Simulation summary

Fe (elemental iron) (space group Im3̄m), ferromagnetic state by RPBE → magnetic moment per atom 2.3 Bohr magnetons per atom; vs observed: saturation moment per atom = 2.22 μB (bulk)